rhombohedral PbMgSSe (R3m), (11-20) surface, film thickness 4.0 Å
functional: GGA-PBE
surface formation energy: 0.18 J m-2

monoclinic BiSb3Te6 (Cm), neutral Sb vacancy defect (site 2 of 3), 30 atoms per supercell, pure elements as reference
functional: PET-OMat-S (machine-learned potential)
remark: doubtful: it includes the strain energy of another functional's geometry
defect formation energy: 0.84 eV

SnCSi10 (C222)
functional: optB88-vdW
remark: doubtful: it includes the strain energy of another functional's geometry
ΔHf: 0.15 eV per atom

orthorhombic NiPdGeSi (Pmn2_1), (100) surface, film thickness 6.7 Å
functional: r²SCAN
electronic density of states near the Fermi level (within about 0.2 eV): 0.398 states/eV per atom

wurtzite InN (P63mc), (11-20) surface, 7.2 Å film
functional: r²SCAN
surface formation energy: 1.51 J m-2

Hg2Zn3S4Se (R3m), (11-20) surface, 5.9 Å film
functional: r²SCAN
ionization energy: 6.15 eV

trigonal ordered W0.5Mo0.5S0.5Se1.5 (P3m1), I on the Se site (site 2 of 3), substitution level 1/12
functional: optB88-vdW
remark: doubtful: it includes the strain energy of another functional's geometry
ΔE_sub: 1.96 eV

BeGeAs2 (R3m)
functional: GGA-PBE
ΔHf: -0.13 eV per atom